{"compound": "Y2SbO5", "space_group": "P-1", "method": "r²SCAN+rVV10", "formation energy with respect to competing phases [meV per atom]": 72}
{"compound": "FeGa3O6", "space_group": "P-6m2", "method": "r²SCAN+rVV10", "formation energy with respect to competing phases [meV per atom]": 101}
{"compound": "Sr3LaWN5", "space_group": "P21/c", "method": "r²SCAN", "formation energy with respect to competing phases [meV per atom]": 58, "cohesive energy per atom [eV/atom]": 5.32}
{"compound": "CuAu5Se3", "space_group": "P1", "method": "r²SCAN+rVV10", "formation energy with respect to competing phases [meV per atom]": 28, "density of states at the Fermi level [per eV per atom]": 0.32}
{"compound": "K2TiO2S", "space_group": "Cmcm", "method": "r²SCAN+rVV10", "formation energy with respect to competing phases [meV per atom]": -23}
{"compound": "Co2Fe6VO8(PO4)3", "space_group": "C2", "method": "r²SCAN+U", "formation energy with respect to competing phases [meV per atom]": 25}
{"compound": "AlGeSe", "space_group": "P-3m1", "method": "r²SCAN+rVV10", "formation energy with respect to competing phases [meV per atom]": 11}
{"compound": "YCuAlP", "space_group": "P-4m2", "method": "r²SCAN+rVV10", "formation energy with respect to competing phases [meV per atom]": 38, "density of states at the Fermi level [per eV per atom]": 0.15}
{"compound": "Au3GaO4", "space_group": "C2", "method": "r²SCAN", "formation energy with respect to competing phases [meV per atom]": 85}
{"compound": "NaSrAuHgAs2", "space_group": "Pmma", "method": "r²SCAN+rVV10", "formation energy with respect to competing phases [meV per atom]": 54, "density of states at the Fermi level [per eV per atom]": 0.04}
{"compound": "Y6O8(O2)", "space_group": "C2/m", "method": "r²SCAN", "formation energy with respect to competing phases [meV per atom]": 53, "cohesive energy per atom [eV/atom]": 6.90}
{"compound": "LuCuO3", "space_group": "R3c", "method": "r²SCAN+U", "formation energy with respect to competing phases [meV per atom]": 135}
{"compound": "InCrBr7", "space_group": "P-1", "method": "r²SCAN+U+rVV10", "formation energy with respect to competing phases [meV per atom]": 11}
{"compound": "MgSi3", "space_group": "P2_1/m", "method": "r²SCAN", "formation energy with respect to competing phases [meV per atom]": 69, "cohesive energy per atom [eV/atom]": 3.94}
{"compound": "Cu3WSe5", "space_group": "P-3", "method": "r²SCAN+rVV10", "formation energy with respect to competing phases [meV per atom]": 13, "cohesive energy per atom [eV/atom]": 4.13, "density of states at the Fermi level [per eV per atom]": 0.43}
{"compound": "SrNi2C2", "space_group": "Pm", "method": "r²SCAN", "formation energy with respect to competing phases [meV per atom]": 49, "density of states at the Fermi level [per eV per atom]": 0.27}
{"compound": "Si3PCl", "space_group": "Pmn2_1", "method": "r²SCAN+rVV10", "formation energy with respect to competing phases [meV per atom]": 49}
{"compound": "PdPtZn2", "space_group": "I4/mmm", "method": "r²SCAN", "formation energy with respect to competing phases [meV per atom]": 15, "cohesive energy per atom [eV/atom]": 3.79, "density of states at the Fermi level [per eV per atom]": 0.28}
{"compound": "YZrAsS5", "space_group": "P2_1", "method": "r²SCAN+rVV10", "formation energy with respect to competing phases [meV per atom]": 88, "cohesive energy per atom [eV/atom]": 5.02}
{"compound": "V2MoSe6", "space_group": "P6_3/mmc", "method": "r²SCAN+rVV10", "formation energy with respect to competing phases [meV per atom]": 7}
{"compound": "CuCd4O5", "space_group": "P-1", "method": "r²SCAN+U", "formation energy with respect to competing phases [meV per atom]": 62}
{"compound": "Ag3GaSnO5", "space_group": "P-1", "method": "r²SCAN+rVV10", "formation energy with respect to competing phases [meV per atom]": 32}
{"compound": "CoPt2Te4", "space_group": "P3m1", "method": "r²SCAN+rVV10", "formation energy with respect to competing phases [meV per atom]": 24, "cohesive energy per atom [eV/atom]": 4.23}
{"compound": "AgNbF6", "space_group": "Fm-3m", "method": "r²SCAN", "formation energy with respect to competing phases [meV per atom]": 16}
{"compound": "Mn3SnB", "space_group": "Pm-3m", "method": "r²SCAN", "remark": "with spin-orbit coupling", "formation energy with respect to competing phases [meV per atom]": 101}
{"compound": "BePtSe3", "space_group": "P3m1", "method": "r²SCAN+rVV10", "formation energy with respect to competing phases [meV per atom]": 16, "density of states at the Fermi level [per eV per atom]": 0.09}
{"compound": "MnGa", "space_group": "I4_1/amd", "method": "r²SCAN", "formation energy with respect to competing phases [meV per atom]": 27, "density of states at the Fermi level [per eV per atom]": 0.30}
{"compound": "Ag2ZnSnS3", "space_group": "Pm", "method": "r²SCAN+rVV10", "formation energy with respect to competing phases [meV per atom]": 43, "cohesive energy per atom [eV/atom]": 3.42, "density of states at the Fermi level [per eV per atom]": 0.15}
{"compound": "YAgTa2Te6", "space_group": "P-1", "method": "r²SCAN+rVV10", "formation energy with respect to competing phases [meV per atom]": 40}
{"compound": "Al2NbVTe6", "space_group": "P-1", "method": "r²SCAN+rVV10", "formation energy with respect to competing phases [meV per atom]": 43, "density of states at the Fermi level [per eV per atom]": 0.21}
{"compound": "Ga2TiO4Se", "space_group": "P1", "method": "r²SCAN+U+rVV10", "formation energy with respect to competing phases [meV per atom]": 63}
{"compound": "Ca2La3Ge5", "space_group": "Cmcm", "method": "r²SCAN", "formation energy with respect to competing phases [meV per atom]": 41, "density of states at the Fermi level [per eV per atom]": 0.54}